[DFT-r2SCAN] c-Si, boron-arsenic pair (BSi–AsSi), charge 0, C3v symmetry: mean bond length d_B–Si from the defect B to its 3 nearest Si atoms (64-atom host supercell, 1×1×1 k-mesh) = 2.100 angstrom, net μ_spin = 0 μB